Simulation summary

1. interstitial-type O defect near the boundary of non-crystalline Al₂O₃ on non-crystalline SiO₂, defect bonded to 1 Al and 1 Si at q = +1 and to 1 Al and 1 Si at q = -2, located in amorphous SiO₂ 0.7 Å from interface 2: HISS (remark: one site in one model; the defect moves or rebonds away from this site; the same calculation in HSE06 missed its lab check) ε(+1/0) − E_VBM, a-Al₂O₃ 0.98 eV
2. indium vacancy near the interface between Al₂O₃ and As-terminated In₀.₅Ga₀.₅As(001), In₀.₅Ga₀.₅As side of interface 2, 8.4 Å in, lower (001) face of In₀.₅Ga₀.₅As with As termination against Al₂O₃, 4 As first neighbours: HSE06 (remark: one site in one model; one charge is only metastable; the defect moves or rebonds away from this site; not converged with the cell's size; this method missed its lab check) ε(+1/0) − E_VBM, a-Al₂O₃ 4.33 eV, thermodynamic transition level (+1/0), energy below the conduction band minimum of amorphous Al₂O₃ 1.11 eV